DFT results

At the DFT (r2SCAN) level, Cu2MgPd8 (C2/m) shows a per-atom electron population of the occupied Pd(4d) states of 9.4, a DOS-weighted average of E − EF over occupied Pd 4d states of -2.52 eV, a per-atom electron population of the occupied Cu(3d) states of 9.8 and a DOS-weighted average of E − EF over occupied Cu 3d states of -2.00 eV.